First-principles data

When V_O plus 2 N replacing 2 neighboring O, near the a-Al2O3/a-SiO2 heterointerface (in the amorphous Al2O3, 1.2 Å away from interface 1) is calculated with DFT (r2SCAN) (remark: one site in one model; includes a wider rearrangement of the stack; an unsure charge correction; the same calculation in HSE06 missed its lab check), the 0/-1 CTL referenced to the VBM of amorphous Al2O3 is 2.89 eV.